Computed values

Calculations on OOH on the (0001) surface of ruthenium with rev-vdW-DF2 (remark: this method missed its lab check; a bond is so stretched that an adsorbate may be little more than its pieces; some starts fell apart, so it may be short-lived) yield a formation energy (against H2O(g) and H2(g)) of 2.63 eV. With HISS, we obtain for interstitial O in amorphous In-Ga oxide (In:Ga = 1:1) (at a site where it rests at charge 0 as a peroxide ion, with O bonded to Ga at 1.92 Å, In at 2.27 Å, and O bonded to Ga at 1.91 Å, Ga at 2.05 Å, Fermi level at the conduction band minimum, against ½O2) (remark: a learned potential made the glass; not checked against measurements, and a related check on crystals missed; one site in one model) a formation energy (charge 0) of 0.74 eV and a formation energy (charge -2) of -1.39 eV. With RPBE//rev-vdW-DF2, we obtain for atomic O adsorbed on Rh(211) (remark: the same calculation in rev-vdW-DF2 missed its lab check) a formation energy (against H2O(g) and H2(g)) of 0.37 eV. With HSE06, we obtain for interstitial Cl in non-crystalline In-Zn oxide of metal ratio In:Zn = 1:5 (at a site where it rests at charge -1 as a chloride ion, with Cl bonded to Zn at 2.29 Å, In at 2.73 Å, Fermi level at the conduction band minimum, against ½Cl2) (remark: a learned potential made the glass; not checked against measurements; one site in one model; includes a lasting rearrangement of the glass) a formation energy (charge -1) of -1.28 eV. Calculations on an O vacancy holding two H in amorphous In-Ga-Zn oxide (In:Ga:Zn = 5:1:6) (mean over sites, Fermi level at the conduction band minimum, against ½O2 and ½H2) with HSE06 (remark: a learned potential made the glass; not checked against measurements) yield a formation energy (charge +2) of 1.74 eV. With optB88-vdW//rev-vdW-DF2, we obtain for Ir(PF3)2 on the (111) surface of iridium (remark: the same calculation in rev-vdW-DF2 missed its lab check) a formation energy (against Ir(s), HF(g), PH3(g) and H2(g)) of -5.28 eV. Calculations on SiH2N(CH3)2 on the (110) surface of molybdenum with rev-vdW-DF2 (remark: this method missed its lab check) yield a formation energy (against CH4(g), NH3(g), SiH4(g) and H2(g)) of -0.98 eV. Calculations on CHC(O)CHCO on the (0001) surface of cobalt with rev-vdW-DF2 (remark: this method missed its lab check) yield a formation energy (against CH4(g), H2O(g) and H2(g)) of 5.51 eV. With optB88-vdW//rev-vdW-DF2, we obtain for adsorbed COOH on Al-terminated Al3Ti(110) (remark: the same calculation in rev-vdW-DF2 missed its lab check) a formation energy (against H2O(g), CH4(g) and H2(g)) of 1.28 eV. With DD-PBE0, we obtain for interstitial O in amorphous InGaZnO4 (cooling rate of 270 × 10¹² K/s) (at a site where it rests at charge 0 as a peroxide ion, with O bonded to Ga at 1.84 Å, Zn at 2.01 Å, and O bonded to In at 2.13 Å, Fermi level at the conduction band minimum, against ½O2) (remark: a learned potential made the glass; not checked against measurements, and a related check on crystals missed; one site in one model) a formation energy (charge 0) of 1.08 eV and a formation energy (charge -2) of -1.75 eV. With optB88-vdW//rev-vdW-DF2, we obtain for CH2C(O)CHC(O)CHO on the (111) surface of copper (remark: the same calculation in rev-vdW-DF2 missed its lab check; some starts fell apart, so it may be short-lived) a formation energy (against CH4(g), H2O(g) and H2(g)) of 7.29 eV. Calculations on substitutional F on the O site in amorphous In-Zn-O (In:Zn = 2:1) (at an O site originally bonded to Zn at 2.07 Å, Zn at 2.10 Å, In at 2.17 Å, In at 2.32 Å, Fermi level at the conduction band minimum, against ½F2 and ½O2) with HSE06 (relaxed in HSE06) (remark: a learned potential made the glass; not checked against measurements; one site in one model; includes a lasting rearrangement of the glass) yield a formation energy (charge -1) of 1.22 eV.